Relaxed structures from a DFT study of Ru(EtCp)2 adsorbed on bare anatase TiO2(101)

They can include metastable forms and reference structures, such as a clean host or a free molecule. Learned potentials proposed many of the starting structures, and made any amorphous part.

A slab (C14H18O160RuTi80), relaxed in r2SCAN+rVV10 with the first 60 atoms held:
273
Lattice="15.2732 0 0 -6.3596 12.6643 0 0 0 37" pbc="T T F"
O 1.022 1.132 5
O 8.659 1.132 5
O -1.777 3.665 5
O 5.859 3.665 5
O 3.06 6.198 5
O 10.697 6.198 5
O 0.261 8.731 5
O 7.897 8.731 5
O -2.538 11.264 5
O 5.098 11.264 5
O 3.832 1.424 5.66
O 11.469 1.424 5.66
O 1.033 3.957 5.66
O 8.669 3.957 5.66
O -1.767 6.49 5.66
O 5.87 6.49 5.66
O 3.071 9.023 5.66
O 10.707 9.023 5.66
O 0.272 11.556 5.66
O 7.908 11.556 5.66
Ti 2.092 2.314 5.878
Ti 9.729 2.314 5.878
Ti -0.707 4.847 5.878
Ti 6.929 4.847 5.878
Ti -3.506 7.38 5.878
Ti 4.13 7.38 5.878
Ti 1.331 9.913 5.878
Ti 8.968 9.913 5.878
Ti -1.468 12.445 5.878
Ti 6.168 12.445 5.878
Ti 0.23 0.257 6.408
Ti 7.866 0.257 6.408
O 6.208 1.238 6.402
O 13.845 1.238 6.402
Ti 5.067 2.79 6.408
Ti 12.704 2.79 6.408
O 3.409 3.77 6.402
O 11.046 3.77 6.402
Ti 2.268 5.323 6.408
Ti 9.905 5.323 6.408
O 0.61 6.303 6.402
O 8.247 6.303 6.402
Ti -0.531 7.856 6.408
Ti 7.105 7.856 6.408
O -2.189 8.836 6.402
O 5.447 8.836 6.402
Ti -3.331 10.389 6.408
Ti 4.306 10.389 6.408
O -4.988 11.369 6.402
O 2.648 11.369 6.402
O 1.455 1.611 7.378
O 9.092 1.611 7.378
O -1.344 4.144 7.378
O 6.293 4.144 7.378
O 3.494 6.676 7.378
O 11.13 6.676 7.378
O 0.694 9.209 7.378
O 8.331 9.209 7.378
O -2.105 11.742 7.378
O 5.532 11.742 7.378
O 12.418 2.474 8.448
O 9.62 5.006 8.449
O -0.816 7.538 8.449
O 6.82 7.538 8.448
O -3.615 10.072 8.45
O 4.021 10.071 8.447
O 1.22 12.604 8.45
O 8.86 12.605 8.448
O 4.781 2.472 8.451
O 1.982 5.005 8.451
Ti 1.118 1.236 9.32
Ti 8.75 1.235 9.321
Ti -1.682 3.768 9.321
Ti 5.951 3.766 9.322
Ti 3.153 6.299 9.322
Ti 10.791 6.301 9.321
Ti 0.356 8.834 9.322
Ti 7.992 8.833 9.321
Ti -2.444 11.367 9.322
Ti 5.192 11.368 9.321
O 2.783 0.266 9.386
O 10.418 0.266 9.384
O -0.016 2.798 9.385
O 7.619 2.797 9.386
O 4.82 5.33 9.386
O 12.458 5.331 9.385
O 2.022 7.863 9.385
O 9.659 7.864 9.385
O -0.777 10.397 9.386
O 6.859 10.397 9.384
O 5.189 0.111 9.928
O 12.826 0.112 9.92
O 2.391 2.644 9.927
O 10.026 2.645 9.922
O -0.408 5.177 9.926
O 7.227 5.176 9.922
O -3.207 7.71 9.924
O 4.429 7.709 9.923
O 1.63 10.243 9.923
O 9.267 10.243 9.922
Ti 4.046 1.66 9.993
Ti 11.681 1.661 9.986
Ti 1.246 4.193 9.993
Ti 8.882 4.194 9.987
Ti -1.553 6.727 9.987
Ti 6.084 6.726 9.987
Ti -4.351 9.26 9.989
Ti 3.286 9.258 9.986
Ti 0.485 11.791 9.991
Ti 8.121 11.791 9.985
O 0.403 0.45 10.846
O 8.036 0.448 10.847
O 5.238 2.98 10.849
O 12.877 2.981 10.845
O 2.439 5.511 10.848
O 10.075 5.515 10.845
O -0.358 8.047 10.846
O 7.278 8.045 10.844
O -3.158 10.581 10.847
O 4.477 10.581 10.844
O 11.397 1.345 11.949
O 7.838 11.478 11.946
O 3.758 1.343 11.962
O 0.96 3.873 11.96
O 8.597 3.878 11.953
O -1.836 6.411 11.951
O 5.802 6.408 11.952
O 3 8.944 11.95
O 10.637 8.945 11.954
O 0.199 11.473 11.957
Ti 0.121 0.136 12.804
Ti 7.749 0.131 12.81
Ti 4.952 2.662 12.815
Ti 12.592 2.666 12.807
Ti 2.153 5.192 12.812
Ti 9.79 5.198 12.81
Ti -0.641 7.731 12.81
Ti 6.993 7.729 12.809
Ti -3.441 10.265 12.812
Ti 4.191 10.266 12.809
O 6.607 1.681 12.878
O 14.246 1.682 12.878
O 3.809 4.212 12.879
O 11.447 4.217 12.87
O 1.012 6.746 12.876
O 8.647 6.747 12.876
O -1.787 9.28 12.876
O 5.848 9.28 12.867
O -4.586 11.815 12.878
O 3.046 11.814 12.873
O 1.378 1.525 13.429
O 9.014 1.529 13.412
O -1.421 4.06 13.42
O 6.216 4.06 13.414
O 3.42 6.592 13.407
O 11.054 6.596 13.41
O 0.62 9.124 13.419
O 8.256 9.126 13.407
O -2.181 11.659 13.421
O 5.455 11.661 13.408
Ti 3.047 0.557 13.493
Ti 10.68 0.559 13.472
Ti 0.245 3.09 13.494
Ti 7.883 3.092 13.478
Ti -2.554 5.624 13.473
Ti 5.086 5.623 13.477
Ti 2.289 8.154 13.474
Ti 9.922 8.158 13.477
Ti -0.515 10.685 13.487
Ti 7.119 10.686 13.465
O 11.848 1.859 14.343
O 9.054 4.389 14.349
O -1.378 6.918 14.348
O 6.255 6.922 14.349
O 3.46 9.454 14.347
O 8.296 11.981 14.34
O 4.219 1.853 14.358
O 1.421 4.384 14.355
O -4.178 9.453 14.351
O 0.656 11.986 14.352
O 2.718 0.177 15.442
O 10.345 0.186 15.416
O -0.097 2.717 15.441
O 7.544 2.719 15.424
O 4.749 5.251 15.422
O 12.375 5.261 15.415
O 1.966 7.774 15.415
O 9.586 7.786 15.423
O -0.855 10.313 15.43
O 6.786 10.31 15.406
O 5.595 0.56 16.403
O 13.231 0.57 16.371
Ti 3.937 1.54 16.4
Ti 11.572 1.548 16.379
O 2.798 3.091 16.397
O 10.424 3.098 16.389
Ti 1.136 4.066 16.396
Ti 8.768 4.078 16.393
O -0.002 5.617 16.393
O 7.632 5.633 16.394
Ti -1.657 6.606 16.38
Ti 5.972 6.612 16.393
O -2.801 8.157 16.399
O 4.834 8.161 16.393
Ti -4.457 9.145 16.39
Ti 3.176 9.141 16.389
O 2.038 10.693 16.389
O 9.672 10.692 16.398
Ti 0.379 11.672 16.388
Ti 8.014 11.684 16.355
Ti 6.912 2.015 16.924
Ti 4.114 4.548 16.921
Ti 11.741 4.556 16.914
Ti 1.321 7.074 16.911
Ti 8.948 7.088 16.923
Ti -1.485 9.606 16.939
Ti 6.154 9.623 16.914
Ti -4.281 12.147 16.95
Ti 3.355 12.15 16.919
Ti -0.735 2.016 16.952
O 0.334 0.374 17.118
O 7.974 0.374 17.142
O 12.798 2.917 17.125
O 2.375 5.433 17.148
O 10.003 5.443 17.15
O -0.412 7.965 17.107
O 7.209 7.978 17.146
O -3.222 10.505 17.14
O 4.411 10.506 17.14
O 5.172 2.905 17.151
O 3.144 0.678 17.818
O 10.79 0.669 17.793
O 0.354 3.202 17.812
O 7.979 3.202 17.802
O -2.449 5.727 17.794
O 5.182 5.734 17.8
O 2.378 8.265 17.795
O 10.02 8.271 17.804
O -0.401 10.801 17.799
O 7.212 10.823 17.776
H 13.659 0.541 19.026
H 9.475 11.048 18.981
H -1.35 9.087 19.284
H 13.779 2.269 19.523
H -3.111 8.834 19.522
H -2.057 11.417 19.52
H 0.776 1.213 19.608
C 13.901 1.23 19.845
H -1.961 7.508 19.769
C -2.112 8.581 19.888
C 9.417 11.087 20.058
C 0.039 0.983 20.381
H 13.141 1.047 20.607
H 9.67 8.93 20.586
C -2.261 11.523 20.574
H 3.692 1.05 20.749
C 9.486 9.943 20.91
C -6.127 12.245 20.859
C 3.785 0.088 21.23
H 0.24 1.671 21.207
C -1.93 9.03 21.332
Ru -4.237 11.369 21.487
H -0.894 8.838 21.637
C -2.247 10.476 21.553
H -2.56 8.425 21.99
C 9.247 10.382 22.247
C 9.032 11.794 22.214
C -2.747 12.477 22.62
C -2.546 11.076 22.818
H 9.23 9.757 23.126
H 8.827 12.426 23.065
H 3.369 0.533 23.386
H -2.608 10.552 23.76

A slab (C14H18O160RuTi80), relaxed in r2SCAN+rVV10 with the first 60 atoms held:
273
Lattice="15.2732 0 0 -6.3596 12.6643 0 0 0 37" pbc="T T F"
O 1.022 1.132 5
O 8.659 1.132 5
O -1.777 3.665 5
O 5.859 3.665 5
O 3.06 6.198 5
O 10.697 6.198 5
O 0.261 8.731 5
O 7.897 8.731 5
O -2.538 11.264 5
O 5.098 11.264 5
O 3.832 1.424 5.66
O 11.469 1.424 5.66
O 1.033 3.957 5.66
O 8.669 3.957 5.66
O -1.767 6.49 5.66
O 5.87 6.49 5.66
O 3.071 9.023 5.66
O 10.707 9.023 5.66
O 0.272 11.556 5.66
O 7.908 11.556 5.66
Ti 2.092 2.314 5.878
Ti 9.729 2.314 5.878
Ti -0.707 4.847 5.878
Ti 6.929 4.847 5.878
Ti -3.506 7.38 5.878
Ti 4.13 7.38 5.878
Ti 1.331 9.913 5.878
Ti 8.968 9.913 5.878
Ti -1.468 12.445 5.878
Ti 6.168 12.445 5.878
Ti 0.23 0.257 6.408
Ti 7.866 0.257 6.408
O 6.208 1.238 6.402
O 13.845 1.238 6.402
Ti 5.067 2.79 6.408
Ti 12.704 2.79 6.408
O 3.409 3.77 6.402
O 11.046 3.77 6.402
Ti 2.268 5.323 6.408
Ti 9.905 5.323 6.408
O 0.61 6.303 6.402
O 8.247 6.303 6.402
Ti -0.531 7.856 6.408
Ti 7.105 7.856 6.408
O -2.189 8.836 6.402
O 5.447 8.836 6.402
Ti -3.331 10.389 6.408
Ti 4.306 10.389 6.408
O -4.988 11.369 6.402
O 2.648 11.369 6.402
O 1.455 1.611 7.378
O 9.092 1.611 7.378
O -1.344 4.144 7.378
O 6.293 4.144 7.378
O 3.494 6.676 7.378
O 11.13 6.676 7.378
O 0.694 9.209 7.378
O 8.331 9.209 7.378
O -2.105 11.742 7.378
O 5.532 11.742 7.378
O 12.419 2.473 8.448
O 1.984 5.004 8.45
O 9.619 5.005 8.447
O -0.815 7.538 8.448
O 6.82 7.537 8.447
O -3.613 10.073 8.447
O 4.02 10.071 8.448
O 1.22 12.604 8.45
O 8.859 12.606 8.448
O 4.78 2.471 8.456
Ti 1.119 1.236 9.32
Ti 8.751 1.235 9.321
Ti -1.681 3.767 9.321
Ti 5.948 3.761 9.322
Ti 3.155 6.3 9.322
Ti 10.793 6.299 9.32
Ti 0.357 8.834 9.321
Ti 7.99 8.834 9.32
Ti -2.441 11.37 9.319
Ti 5.191 11.368 9.321
O 2.784 0.266 9.386
O 10.419 0.265 9.384
O -0.014 2.798 9.385
O 7.618 2.796 9.386
O 4.821 5.328 9.386
O 12.46 5.33 9.384
O 2.023 7.864 9.384
O 9.659 7.863 9.384
O -0.776 10.397 9.385
O 6.859 10.397 9.384
O 5.19 0.111 9.929
O 12.826 0.112 9.921
O 2.392 2.643 9.931
O 10.026 2.644 9.921
O -0.407 5.176 9.925
O 7.228 5.176 9.923
O -3.206 7.71 9.919
O 4.43 7.709 9.922
O 1.63 10.242 9.927
O 9.266 10.243 9.916
Ti 4.045 1.659 10.006
Ti 11.681 1.662 9.986
Ti 1.248 4.195 9.99
Ti 8.881 4.194 9.986
Ti -1.552 6.727 9.986
Ti 6.086 6.723 9.986
Ti -4.354 9.257 9.981
Ti 3.287 9.258 9.988
Ti 0.487 11.791 9.992
Ti 8.121 11.792 9.984
O 0.406 0.447 10.846
O 8.038 0.448 10.847
O 12.876 2.981 10.844
O 2.442 5.514 10.847
O 10.078 5.511 10.843
O -0.357 8.046 10.845
O 7.276 8.046 10.843
O -3.158 10.584 10.845
O 4.477 10.581 10.845
O 5.237 2.978 10.853
O 10.638 8.946 11.937
O 7.84 11.477 11.945
O 3.758 1.335 11.976
O 11.398 1.346 11.95
O 0.965 3.877 11.955
O 8.599 3.875 11.952
O -1.834 6.411 11.951
O 5.799 6.409 11.952
O 3.003 8.941 11.953
O 0.197 11.479 11.957
Ti 0.124 0.136 12.803
Ti 7.752 0.134 12.812
Ti 4.946 2.653 12.818
Ti 12.594 2.665 12.808
Ti 2.159 5.196 12.814
Ti 9.794 5.192 12.808
Ti -0.639 7.73 12.809
Ti 6.989 7.731 12.808
Ti -3.435 10.272 12.796
Ti 4.19 10.265 12.81
O 6.608 1.682 12.88
O 14.251 1.684 12.871
O 3.812 4.212 12.879
O 11.449 4.213 12.874
O 1.014 6.746 12.877
O 8.647 6.745 12.861
O -1.783 9.284 12.87
O 5.846 9.28 12.869
O -4.585 11.813 12.888
O 3.048 11.814 12.875
O 1.38 1.525 13.428
O 9.016 1.529 13.414
O -1.417 4.062 13.411
O 6.218 4.06 13.416
O 3.421 6.591 13.417
O 11.057 6.592 13.401
Ti 9.917 8.149 13.45
O 0.625 9.126 13.408
O 8.255 9.127 13.4
O -2.183 11.655 13.443
O 5.456 11.661 13.406
Ti 3.044 0.554 13.53
Ti 10.682 0.561 13.475
Ti 0.249 3.093 13.478
Ti 7.882 3.093 13.478
Ti -2.549 5.625 13.475
Ti 5.09 5.618 13.478
Ti 2.291 8.154 13.479
Ti -0.51 10.685 13.485
Ti 7.12 10.689 13.464
O 11.854 1.856 14.347
O 9.056 4.39 14.348
O -1.375 6.918 14.348
O 6.26 6.92 14.349
O -4.175 9.439 14.328
O 8.287 11.989 14.338
O 4.221 1.855 14.367
O 1.426 4.385 14.353
O 3.46 9.453 14.351
O 0.662 11.989 14.352
O 10.349 0.184 15.42
O -0.094 2.728 15.419
O 7.549 2.72 15.423
O 12.386 5.25 15.42
O 4.752 5.25 15.425
O 1.951 7.784 15.424
O 9.585 7.777 15.391
O -0.816 10.294 15.422
O 6.784 10.315 15.407
O 2.697 0.199 15.479
Ti -4.445 9.154 16.322
O 5.599 0.56 16.398
O 13.227 0.564 16.382
Ti 3.932 1.531 16.411
Ti 11.573 1.541 16.388
O 2.798 3.093 16.409
O 10.431 3.098 16.392
Ti 1.141 4.07 16.397
Ti 8.772 4.077 16.392
O 0.001 5.622 16.394
O 7.634 5.63 16.393
Ti -1.659 6.603 16.393
Ti 5.978 6.609 16.391
O -2.795 8.151 16.384
O 4.84 8.162 16.394
Ti 3.18 9.139 16.395
O 2.043 10.692 16.398
O 9.676 10.697 16.362
Ti 0.382 11.675 16.389
Ti 8.029 11.679 16.36
Ti -0.733 2.018 16.911
Ti 6.912 2.017 16.922
Ti 4.119 4.546 16.924
Ti 11.745 4.551 16.917
Ti 1.318 7.077 16.923
Ti 8.959 7.093 16.901
Ti -1.476 9.606 16.924
Ti 6.159 9.622 16.911
Ti 3.355 12.147 16.92
O -3.203 10.509 17.044
Ti -4.282 12.144 17.023
O 0.323 0.379 17.125
O 7.976 0.374 17.144
O 12.803 2.906 17.147
O 10.009 5.445 17.143
O 7.215 7.976 17.138
O 4.418 10.505 17.148
O 5.178 2.909 17.15
O 2.374 5.436 17.15
O -0.423 7.96 17.159
O 3.177 0.676 17.842
O 10.784 0.667 17.799
O 0.342 3.191 17.801
O 7.984 3.201 17.801
O -2.457 5.732 17.802
O 5.185 5.737 17.803
O 2.389 8.262 17.802
O 10.029 8.285 17.761
O -0.408 10.804 17.796
O 7.242 10.803 17.783
H 9.85 10.438 18.815
H -2.013 9.775 19.308
H -3.433 8.71 19.407
C -4.875 11.059 19.512
H 0.139 0.178 19.777
H 7.317 9.358 19.831
H 6.056 7.196 20.04
H 8.422 8.013 20.001
C -2.843 9.447 19.957
C -5.346 12.294 20.088
C -3.69 10.65 20.233
C 7.655 8.588 20.53
C 6.488 7.679 20.92
H -1.638 7.929 20.912
C -4.443 12.662 21.125
C -2.215 8.811 21.192
C -3.433 11.658 21.213
H 5.7 8.25 21.416
H 6.814 6.896 21.607
Ru 9.878 10.739 21.586
H 1.851 0.886 21.733
C 8.289 9.258 21.706
H -1.542 9.504 21.699
H -2.988 8.515 21.902
H -2.607 11.662 21.908
H 7.02 11.076 22.007
H 9.974 7.885 22.222
C 7.855 10.472 22.33
C 9.424 8.788 22.442
C 8.721 10.753 23.43
C 9.697 9.71 23.498
H 8.652 11.6 24.095
H -4.784 9.63 24.226

The free adsorbate (C14H18Ru), relaxed in r2SCAN+rVV10:
33
C14H18Ru
Ru 0.157 0.037 0.584
C 1.865 -0.381 1.867
C 2.153 -0.857 0.548
C 2.505 -2.266 0.186
C 2.14 -2.653 -1.241
C 2.121 0.278 -0.325
C 1.815 1.439 0.45
C 1.657 1.031 1.809
H 1.818 -0.993 2.755
H 3.583 -2.408 0.334
H 2.011 -2.939 0.892
H 1.075 -2.495 -1.419
H 2.374 -3.701 -1.433
H 2.691 -2.054 -1.969
H 2.297 0.262 -1.389
H 1.723 2.447 0.074
H 1.425 1.675 2.643
C -1.868 0.569 1.178
C -1.685 0.896 -0.204
C -1.874 2.239 -0.83
C -3.327 2.474 -1.251
C -1.399 -0.328 -0.892
C -1.398 -1.395 0.058
C -1.687 -0.838 1.342
H -2.101 1.275 1.962
H -1.563 3.013 -0.123
H -1.217 2.328 -1.7
H -3.994 2.412 -0.39
H -3.647 1.721 -1.972
H -3.45 3.458 -1.707
H -1.217 -0.42 -1.953
H -1.221 -2.439 -0.154
H -1.761 -1.386 2.268
